Within r²SCAN+rVV10, rhombohedral Mg₃SnSe₂Te₂ in R3m is found to have a theoretical direct gap Eg,dir of 1.611 eV.